Calculated properties

Within optB88-vdW//r²SCAN+rVV10, the reaction N-[C4H8O]* + HfI4 → N-HfI3* + [C4H8O]I* at a full inhibitor layer of butanal (bound by butanal → C4H8O*; 0.9 per nm²) on amorphous Si$_{3}$N$_{4}$ with surface densities of 4.3 NH$_{2}$ and 4.3 NH per nm² (1.16 nm² cell) (remark: not checked against measurements; an unconfirmed saddle; its edge-sharing tetrahedra may be unusually reactive; one patch of a glass that a learned potential made; the slab has a lower form) is found to have a transition-state energy (relative to the separated reactants) of -0.77 eV and an activation barrier (from the adsorbed state) of 0.96 eV. Within rev-vdW-DF2 on r²SCAN+rVV10 geometries, the reaction Ga-O + H2O → Ga-OH + H-O of one molecule with one Ga-O bond in amorphous-phase Ga$_{2}$O$_{3}$ (mean over 3 typical bonds) (remark: barely checked against measurements; a learned potential made the glass; probably about 0.2 eV too low, to judge by coupled cluster on molecules; the search is unsure in glasses with a metal; many such bonds gave no path; at some sites the attacked bond doesn't fully break) is found to have a transition-state energy (relative to the free gas and the empty glass) of 1.54 eV. Within r²SCAN+rVV10, the reaction Mo(NMe2)4 → Mo(NMe2)3* + NMe2* (Mo(NMe2)4 = tetrakis(dimethylamido)molybdenum) at a full inhibitor layer of butanethiol (bound by BuSH → C4H9* + S* + ½ H2; 2.7 per nm²), less one molecule per cell, on bare W(110) (1.48 nm² cell) (remark: not checked against measurements; the inhibitors move aside, over an unknown barrier; the top may be a constrained point on the way into the layer) is found to have a transition-state energy (relative to the separated reactants) of -0.20 eV and a shift of the transition-state energy by the inhibitor (inhibited less uninhibited surface, each at its best site) of 4.61 eV. The reaction O-H* + Ru(tmm)(CO)3 → O-Ru(CO)3(tmm·H)* (Ru(tmm)(CO)3 = tricarbonyl(trimethylenemethane)ruthenium) at a full inhibitor layer of butylphosphonic acid (bound by BuPO3H2 + OH* → PC4H10O3* + H2O; 5.4 per nm²), less one molecule per cell, on a-Al$_{2}$O$_{3}$ slab with 7.2 surface OH per nm² (1.11 nm² cell) was studied in r²SCAN+rVV10 (remark: not checked against measurements; from a constrained structure, not a true saddle; one patch of a glass that a learned potential made; the reference layer relaxed to a lower form; the slab has a lower form), where its transition-state energy (relative to the separated reactants) equals 6.57 eV, its activation barrier (from the adsorbed state) equals 7.17 eV and its shift of the transition-state energy by the inhibitor (inhibited less uninhibited surface, each at its best site) equals 6.10 eV. Within optB88-vdW//r²SCAN+rVV10, the reaction [C6H6N]* + Ru(cymene)(chd) → [C6H6N]Ru(cymene)* + chd (Ru(cymene)(chd) = (1,3-cyclohexadiene)(p-cymene)ruthenium) at a full inhibitor layer of aniline (bound by aniline → C6H6N* + ½ H2; 1.9 per nm²), less one molecule per cell, on clean Ru(0001) surface (1.57 nm² cell) (remark: not checked against measurements; from a constrained structure, not a true saddle) is found to have a transition-state energy (relative to the separated reactants) of -0.80 eV. The reaction [C5H7O2]* + Hf(OtBu)4 → OtBu* + [C5H7O2]Hf(OtBu)3* (Hf(OtBu)4 = tetrakis(tert-butoxo)hafnium) at a full inhibitor layer of acetylacetone (enol) (bound by Hacac → C5H7O2* + ½ H2; 2.7 per nm²) on clean Cu(111) surface (1.48 nm² cell) was studied in rev-vdW-DF2//r²SCAN+rVV10 (remark: not checked against measurements; from a constrained structure, not a true saddle), where its transition-state energy (relative to the separated reactants) equals 0.91 eV and its activation barrier (from the adsorbed state) equals 1.43 eV. Within HSE06-D3(BJ)//r²SCAN+rVV10, the reaction O-H* + MoCl5 → O-MoCl4* + HCl at a full inhibitor layer of (3-aminopropyl)triethoxysilane (bound by APTES + H* → SiC7H18NO2* + C2H6O; 1.4 per nm²), less one molecule per cell, on a-SiO$_{2}$ slab with 4.1 surface OH per nm² (1.45 nm² cell) (remark: not checked against measurements; an unconfirmed saddle; one patch of a glass that a learned potential made; the slab has a lower form) is found to have a transition-state energy (relative to the separated reactants) of -0.45 eV, an activation barrier (from the adsorbed state) of 1.06 eV and a shift of the transition-state energy by the inhibitor (inhibited less uninhibited surface, each at its best site) of 0.06 eV. The reaction [C5H7O2]* + HfCp2Cl2 → Cl* + [C5H7O2]Hf(C5H5)2Cl* (HfCp2Cl2 = dichlorobis(cyclopentadienyl)hafnium) at a full inhibitor layer of acetylacetone (enol) (bound by Hacac + OH* → C5H7O2* + H2O; 3.3 per nm²), less one molecule per cell, on amorphous HfO2 with 6.7 OH per nm² (1.19 nm² cell) was studied in optB88-vdW//r²SCAN+rVV10 (remark: not checked against measurements; one patch of a glass that a learned potential made), where its transition-state energy (relative to the separated reactants) equals 0.28 eV, its activation barrier (from the adsorbed state) equals 1.12 eV and its reaction energy (from the separated reactants to the adsorbed products) equals -0.19 eV. Within optB88-vdW//r²SCAN+rVV10, the reaction [CHO2]* + Mo(CO)6 → [CHO2]Mo(CO)5* + CO at a full inhibitor layer of HCOOH (bound by HCOOH → CHO2* + ½ H2; 7.2 per nm²) on bare Mo(110) (1.54 nm² cell) (remark: not checked against measurements) is found to have a transition-state energy (relative to the separated reactants) of 1.15 eV, an activation barrier (from the adsorbed state) of 1.63 eV, a reaction energy (from the separated reactants to the adsorbed products) of 0.66 eV and a reaction energy (from the separated reactants to the separated products) of 0.68 eV. Within rev-vdW-DF2 on r²SCAN+rVV10 geometries, the reaction Si-CH3 + NH3 → Si-NH2 + CH4 of one molecule with one Si-CH3 bond in methylated silica glass (SiCOH) with equal numbers of methyl groups and Si atoms (simulation cell Si$_{22}$C$_{22}$O$_{33}$H$_{66}$) (lowest found in a search over such bonds) (remark: barely checked against measurements; the glass is a bond-switching model; probably about 0.2 eV too low, to judge by coupled cluster on molecules; the molecule may have easier ways to react) is found to have a transition-state energy (relative to the free gas and the empty glass) of 1.62 eV. Within rev-vdW-DF2 on r²SCAN+rVV10 geometries, the reaction Ta-O + H2 → Ta-H + H-O of one molecule with one Ta-O bond in amorphous-phase Ta$_{2}$O$_{5}$ (mean over 3 typical bonds) (remark: barely checked against measurements; a learned potential made the glass; probably about 0.2 eV too low, to judge by coupled cluster on molecules; the search is unsure in glasses with a metal; reducing the cations instead may be far more favourable; at some sites the attacked bond doesn't fully break; the search may have missed a lower form; at some sites a higher saddle may lie on the way) is found to have a transition-state energy (relative to the free gas and the empty glass) of 1.93 eV. Within rev-vdW-DF2 on r²SCAN+rVV10 geometries, the reaction Si-Si + H2O → Si-OH + H-Si of one molecule with one Si-Si bond in amorphous Si$_{44}$O$_{66}$ cell representing SiOₓ at x = 1.5 (at one 2.33 Å bond picked as typical, with the attacked Si bonded to 3 O and 1 Si, and the leaving Si to 1 O and 3 Si at angles of 104°, 108° and 114° to the bond) (remark: barely checked against measurements; the glass is a bond-switching model; other bonds change too; probably about 0.2 eV too low, to judge by coupled cluster on molecules; the highest of 2 saddles) is found to have a transition-state energy (relative to the free gas and the empty glass) of 1.95 eV and an activation barrier (from the molecule's lowest state beside the bond) of 2.28 eV. Within r²SCAN+rVV10, the reaction Al-O + NH3 → Al-NH2 + H-O of one molecule with one Al-O bond in amorphous-phase Zr$_{2}$Al$_{2}$O$_{7}$ (at one 1.83 Å bond picked for a low transition state, with the attacked Al bonded to 5 O, and the leaving O to 2 Al and 1 Zr at angles of 111° and 127° to the bond) (remark: barely checked against measurements; a learned potential made the glass; other bonds change too; probably about 0.2 eV too low, to judge by coupled cluster on molecules; the search is unsure in glasses with a metal; the attacked bond doesn't fully break) is found to have a transition-state energy (relative to the free gas and the empty glass) of 0.98 eV and an activation barrier (from the molecule's lowest state beside the bond) of 1.31 eV. Within optB88-vdW//r²SCAN+rVV10, the reaction MoO2Cl2 → MoO2Cl* + Cl* at a full inhibitor layer of 1-hexyne (bound by BuCCH → C6H9* + ½ H2; 5.6 per nm²) on clean TiN(100) surface (1.78 nm² cell) (remark: not checked against measurements; from a constrained structure, not a true saddle; the top may be a constrained point on the way into the layer) is found to have a transition-state energy (relative to the separated reactants) of 0.09 eV and a shift of the transition-state energy by the inhibitor (inhibited less uninhibited surface, each at its best site) of 3.57 eV. Within RPBE//r²SCAN+rVV10, the reaction hexyne → C6H9* + H* (by C-H scission; hexyne = 3-hexyne) on bare C54-TiSi2(001) (1.57 nm² cell) (remark: r2SCAN+rVV10 missed its lab check on barriers; the slab has a lower form) is found to have a transition-state energy (relative to the separated reactants) of -0.47 eV. The reaction butanal → C4H7O* + H* (as an enolate) on hydroxylated m-ZrO$_{2}$($\bar{1}$11) with 4.5 bridging OH/nm² (1.33 nm² cell) was studied in ωB97M-V//r²SCAN+rVV10 (remark: r2SCAN+rVV10 missed its lab check on barriers), where its transition-state energy (relative to the separated reactants) equals -0.50 eV. Within optB88-vdW//r²SCAN+rVV10, the reaction Ru(EtCp)(NC4H4) → C11H12NRu* + H* (by C-H scission; Ru(EtCp)(NC4H4) = (ethylcyclopentadienyl)(pyrrolyl)ruthenium) on clean Co(0001) surface (0.84 nm² cell) (remark: r2SCAN+rVV10 missed its lab check on barriers; a higher saddle may lie on the way; crowded by its periodic images) is found to have a transition-state energy (relative to the separated reactants) of -1.45 eV. The reaction Si-O + H2O → Si-OH + H-O of one molecule with one Si-O bond in amorphous SiO2 with one OH group to six Si (modelled as Si36O75H6) (mean over 3 typical bonds) was studied in rev-vdW-DF2 on r²SCAN+rVV10 geometries (remark: barely checked against measurements; the glass is a bond-switching model; probably about 0.2 eV too low, to judge by coupled cluster on molecules), where its transition-state energy (relative to the free gas and the empty glass) equals 1.13 eV and its activation barrier (from the molecule's lowest state beside the bond) equals 1.55 eV. Within RPBE//r²SCAN+rVV10, the etch step *Ga + *AsH2 + HCl(g) → *Ga-Cl + AsH3(g) (HCl turning AsH2 into AsH3; once the site has reacted with 1 HCl) on GaAs(110), with one OH on each top Ga and one H on each top As (1.35 nm² cell) (remark: not checked against measurements; a barrierless path may exist; a higher saddle may lie on the way; a lower path may exist; a surface atom is also pulled from its site; the saddle covers only a later part of the step; the surface is metastable, as it has a lower form) is found to have a transition-state energy (relative to the separated reactants) of 0.49 eV. The reaction O-H* + HfCl4 → O-HfCl3* + HCl at a full inhibitor layer of acetylacetone (enol) (bound by Hacac + OH* → C5H7O2* + H2O; 2.5 per nm²), less one molecule per cell, on amorphous RuO$_{2}$ film on Ru(0001) bearing 3.8 OH/nm² (model of the native oxide on Ru) (1.57 nm² cell) was studied in r²SCAN+rVV10 (remark: not checked against measurements; an unconfirmed saddle; one patch of a glass that a learned potential made), where its transition-state energy (relative to the separated reactants) equals -1.90 eV, its activation barrier (from the adsorbed state) equals 0.29 eV and its shift of the transition-state energy by the inhibitor (inhibited less uninhibited surface, each at its best site) equals -0.55 eV. Within r²SCAN+rVV10, the reaction Si-CH3 + NH3 → Si-NH2 + CH4 of one molecule with one Si-CH3 bond in porous OSG (SiCOH) with CH3/Si = 2/3 (Si$_{27}$C$_{18}$O$_{45}$H$_{54}$ cell) (at one 1.84 Å bond picked as typical, with the attacked Si bonded to 3 O and 1 C, and the leaving C to 3 H and 1 Si at angles of 109°, 111° and 112° to the bond) (remark: barely checked against measurements; the glass is a bond-switching model; probably about 0.2 eV too low, to judge by coupled cluster on molecules) is found to have a transition-state energy (relative to the free gas and the empty glass) of 2.21 eV and an activation barrier (from the molecule's lowest state beside the bond) of 2.60 eV.